DFT results

ScNiAl (P31m), neutral Ni vacancy (6-fold site), 27-atom cell, from the pure elements
functional: PBEsol
ΔE_f: 1.21 eV

Zr12PdIn3 (P4/mmm)
functional: BLYP
average DOS within approximately ±0.4 eV of the Fermi level: 1.078 states/eV per atom